DFT results

Task: estimate the r2SCAN result for BaZrTeO₆ in P3̄1c.
Answer: average on-site IFC (Ba) 79 N/m, average on-site IFC (Zr) 370 N/m, average on-site IFC (Te) 737 N/m and average on-site IFC (O) 215 N/m

Q: What does r2SCAN+U give for MnTi2O5 in C2/c?
A: The average on-site IFC (Mn) is 139 N/m, the average on-site IFC (Ti) is 349 N/m and the average on-site IFC (O) is 198 N/m.

Q: What does r2SCAN give for ZrTi₂Ni₉ in R3̄m?
A: The average on-site IFC (Zr) is 217 N/m, the average on-site IFC (Ti) is 140 N/m and the average on-site IFC (Ni) is 152 N/m.

Q: What does r2SCAN+rVV10 give for Ag₂SnTeS₂ in Cmc2₁?
A: The average on-site IFC (Ag) is 47 N/m, the average on-site IFC (Sn) is 184 N/m, the average on-site IFC (Te) is 102 N/m and the average on-site IFC (S) is 123 N/m.

Task: estimate the r2SCAN+rVV10 result for CaIn4SnS8 in R3m.
Answer: average on-site IFC (Ca) 109 N/m, average on-site IFC (In) 106 N/m, average on-site IFC (Sn) 96 N/m and average on-site IFC (S) 97 N/m

Q: What does r2SCAN give for Lu6Ge4O17 in P2/c?
A: The average on-site IFC (Lu) is 251 N/m, the average on-site IFC (Ge) is 599 N/m and the average on-site IFC (O) is 247 N/m.

Q: What does r2SCAN give for Tc₅Si₃ in I4/mcm?
A: The average on-site IFC (Tc) is 194 N/m and the average on-site IFC (Si) is 199 N/m.

Q: What does r2SCAN+rVV10 give for ordered Sr₀.₈Ca₀.₂Te in I4/mmm?
A: The average on-site IFC (Sr) is 68 N/m, the average on-site IFC (Ca) is 47 N/m and the average on-site IFC (Te) is 67 N/m.

Task: estimate the r2SCAN result for Cu₂HgGeSe₂S₂ in C2.
Answer: average on-site IFC (Cu) 60 N/m, average on-site IFC (Hg) 64 N/m, average on-site IFC (Ge) 200 N/m, average on-site IFC (Se) 128 N/m and average on-site IFC (S) 140 N/m

Task: estimate the r2SCAN result for Sc₂(SeO₃)₂(SeO₄) in P2₁/c.
Answer: average on-site IFC (Sc) 229 N/m, average on-site IFC (Se) 692 N/m and average on-site IFC (O) 257 N/m

Q: What does r2SCAN+rVV10 give for Cs₃In₂Br₉ in P6₃/mmc?
A: The average on-site IFC (Cs) is 19 N/m, the average on-site IFC (In) is 141 N/m and the average on-site IFC (Br) is 56 N/m.

Task: estimate the r2SCAN result for NdAuGe in P63mc.
Answer: average on-site IFC (Nd) 87 N/m, average on-site IFC (Au) 97 N/m and average on-site IFC (Ge) 116 N/m

Task: estimate the r2SCAN result for monazite-type PuPO₄.
Answer: average on-site IFC (Pu) 191 N/m, average on-site IFC (P) 997 N/m and average on-site IFC (O) 327 N/m

Q: What does r2SCAN give for Rh₂VSn in I4/mmm?
A: The average on-site IFC (Rh) is 139 N/m, the average on-site IFC (V) is 129 N/m and the average on-site IFC (Sn) is 184 N/m.

Task: estimate the r2SCAN result for ZnGeTeO6 in P312.
Answer: average on-site IFC (Zn) 86 N/m, average on-site IFC (Ge) 444 N/m, average on-site IFC (Te) 780 N/m and average on-site IFC (O) 262 N/m

Task: estimate the r2SCAN result for CaY₄Si₃O₁₃ in P6₃.
Answer: average on-site IFC (Ca) 130 N/m, average on-site IFC (Y) 217 N/m, average on-site IFC (Si) 772 N/m and average on-site IFC (O) 276 N/m

Task: estimate the r2SCAN result for Rb2HgO2 in I4/mmm.
Answer: average on-site IFC (Rb) 39 N/m, average on-site IFC (Hg) 254 N/m and average on-site IFC (O) 139 N/m

Q: What does r2SCAN give for Cu₃Si in I4/mmm?
A: The average on-site IFC (Cu) is 111 N/m and the average on-site IFC (Si) is 110 N/m.

Task: estimate the r2SCAN+rVV10 result for RbMgScBr6 in P-31c.
Answer: average on-site IFC (Rb) 29 N/m, average on-site IFC (Mg) 74 N/m, average on-site IFC (Sc) 139 N/m and average on-site IFC (Br) 61 N/m

Task: estimate the r2SCAN+rVV10 result for GeSe₂ in Fdd2.
Answer: average on-site IFC (Ge) 219 N/m and average on-site IFC (Se) 126 N/m

Task: estimate the r2SCAN result for AgZn2GaS4 in I-42m.
Answer: average on-site IFC (Ag) 57 N/m, average on-site IFC (Zn) 101 N/m, average on-site IFC (Ga) 187 N/m and average on-site IFC (S) 154 N/m

Q: What does r2SCAN+rVV10 give for 2H-MoTe₂?
A: The average on-site IFC (Mo) is 270 N/m and the average on-site IFC (Te) is 161 N/m.

Q: What does r2SCAN+U give for NiCO3 in R-3c?
A: The average on-site IFC (Ni) is 193 N/m, the average on-site IFC (C) is 908 N/m and the average on-site IFC (O) is 426 N/m.

Q: What does r2SCAN+rVV10 give for Hg₃Te₂Cl₂ in I2₁3?
A: The average on-site IFC (Hg) is 84 N/m, the average on-site IFC (Te) is 123 N/m and the average on-site IFC (Cl) is 26 N/m.

Q: What does r2SCAN+rVV10 give for olivine-type Ca₂SiSe₄?
A: The average on-site IFC (Ca) is 79 N/m, the average on-site IFC (Si) is 247 N/m and the average on-site IFC (Se) is 116 N/m.

Task: estimate the r2SCAN+rVV10 result for C3H3F3NNaO3S in Pnma.
Answer: average on-site IFC (Na) 50 N/m, average on-site IFC (C) 829 N/m, average on-site IFC (O) 394 N/m, average on-site IFC (N) 664 N/m, average on-site IFC (H) 226 N/m and average on-site IFC (S) 1276 N/m

Task: estimate the r2SCAN result for LiBaBO₃ in P2₁/c.
Answer: average on-site IFC (Li) 75 N/m, average on-site IFC (Ba) 108 N/m, average on-site IFC (B) 614 N/m and average on-site IFC (O) 282 N/m

Task: estimate the r2SCAN result for YNiIn2 in Cmcm.
Answer: average on-site IFC (Y) 90 N/m, average on-site IFC (Ni) 90 N/m and average on-site IFC (In) 107 N/m

Q: What does r2SCAN give for LaRhSi in P2₁3?
A: The average on-site IFC (La) is 68 N/m, the average on-site IFC (Rh) is 156 N/m and the average on-site IFC (Si) is 164 N/m.

Task: estimate the r2SCAN result for ordered Ge₀.₁₂₅Si₀.₈₇₅ in P4̄3m.
Answer: average on-site IFC (Ge) 208 N/m and average on-site IFC (Si) 218 N/m

Task: estimate the r2SCAN result for columbite-type MgV₂O₆ in Pbcn.
Answer: average on-site IFC (Mg) 137 N/m, average on-site IFC (V) 546 N/m and average on-site IFC (O) 247 N/m

Q: What does r2SCAN+rVV10 give for Mg2Sn2AsP3 in C2?
A: The average on-site IFC (Mg) is 101 N/m, the average on-site IFC (Sn) is 183 N/m, the average on-site IFC (As) is 148 N/m and the average on-site IFC (P) is 155 N/m.